Calculated properties

Compound	Case	Functional	Remark	Result
amorphous SiO2 with 4.1 Si-CH3 per nm²	O atom (in a molecule with no bond to the surface; bonded to H and C; donating an H bond to O) of intact adsorbed hexafluoroacetylacetone (enol), coverage 0.69 per nm²	r2SCAN ΔSCF on r2SCAN+rVV10 geometries	its lab check passed, but had no case like this; one small patch, and a learned potential made the glass; at best metastable, as a reacted form is lower	O 1s binding energy (referenced to the vacuum level of the adsorbate-free surface, calibrated to one measured line) 539.14 eV; ΔBE(O 1s) vs. the substrate peak 1.80 eV; initial-state term of ΔE_B(O 1s) relative to the substrate line 1.92 eV; O 1s final-state shift vs. the substrate line -0.12 eV
clean m-HfO2(-111)	O atom (in ClMoO2; bonded to Mo, and to Hf of the surface; O-Mo 1.76 Å, O-surface Hf 2.29 Å) of the adsorbed product of the step MoO2Cl2 → MoO2Cl* + Cl*, coverage = 0.76/nm2	r2SCAN ΔSCF on r2SCAN+rVV10 geometries	its lab check passed, but had no case like this; the product may have lower forms	O 1s binding energy (referenced to the vacuum level of the adsorbate-free surface, calibrated to one measured line) 536.54 eV; ΔBE(O 1s) vs. the substrate peak 1.05 eV; initial-state term of ΔE_B(O 1s) relative to the substrate line 1.37 eV; O 1s final-state shift vs. the substrate line -0.32 eV
surface-hydroxylated (0001) α-Al2O3 (areal density of bridging OH = 15.3 nm⁻²)	surface O atom (bonded to 2 Al, and to Ru of the adsorbate; accepting an H bond from O; 0.1 Å below the adsorbate-free surface's top heavy atom) beside the adsorbed product of the step O-H* + Ru(EtCp)2 → O-Ru(EtCp)* + EtCpH, coverage = 0.73/nm2	HSE06 ΔSCF on r2SCAN+rVV10 geometries	its lab check passed, but had no case like this; the product may have lower forms	O 1s binding energy (referenced to the vacuum level of the adsorbate-free surface, calibrated to one measured line) 532.82 eV; ΔBE(O 1s) vs. the substrate peak -1.33 eV